Calculated properties

C$_{11}$H$_{24}$Cl$_{6}$Tl$_{2}$Te$_{2}$ [#2] was studied in HSE06+D3, where its volume equals 13.8 Å3/atom.
Within GGA-PBEsol, Nd3Pt2In3 [P-62m] is found to have a mass density of 10.11 g/cm3, a mean nearest-neighbour distance of 2.991 Å, a length of lattice vector a of 7.680 Å, a c of 3.753 Å and an average distance from the Nd site to its 4 nearest neighbors of 2.970 Å.